Simulation summary

tetragonal CrPt9Ga2 (space group P4/mmm) / r2SCAN / density of states within about 0.4 eV of the Fermi level: 0.770 states/eV per atom / spin polarisation near the Fermi level: 30.69 % / largest spin moment on one atom: 3.152 μB